First-principles data

- Sc2WO6 in P321, element: O: harmonic phonons in HSE06 (as a correction to r2SCAN's) HSE06 frequency of the softest zone-centre optic mode (negative when imaginary) 67 cm-1, maximum HSE06 phonon frequency at Γ (no NAC) 870 cm-1, minimum phonon frequency over cell-doubling q-points from HSE06 (negative values denote imaginary frequencies) 65 cm-1, largest imaginary phonon frequency (HSE06, given as negative, 0 if none) 0 cm-1, phonon ω_max (HSE06) 870 cm-1, ⟨ωph⟩ (HSE06) 385 cm-1